{"compound": "a-InGaZnO4 at a low density of 5.53 g/cm³", "system": "O atom (bonded to 1 In and 3 Zn; 3.17 Å from the defect) at an O vacancy holding one H (charge +1; as H on metal; the missing O was bonded to 1 Ga and 2 Zn; nearest metals Ga at 1.7 Å, Zn at 1.8 Å, Zn at 2.4 Å, Zn at 3.3 Å and Zn at 3.4 Å)", "method": "LAK on r²SCAN geometries", "remark": "such values missed their lab check; a learned potential made the glass", "NQCC C_Q for ¹⁷O [MHz]": 2.72}